6-layer MoS2 stack with stacking sequence AbA CaC BcB CaC AbA BcB from bottom to top, stacking order: bottom → top, anions: uppercase; r2SCAN+rVV10 (remark: not checked against measurements); average electrostatic potential at the atoms of layer 5 relative to those of layer 4 (layers numbered from the bottom): -56.4 mV; interlayer electron transfer from layer 4 up to layer 5: 1.76 ×10¹² cm⁻²; average electrostatic potential at the atoms of layer 6 relative to those of layer 5 (layers numbered from the bottom): -62.3 mV; interlayer electron transfer from layer 5 up to layer 6: 1.77 ×10¹² cm⁻²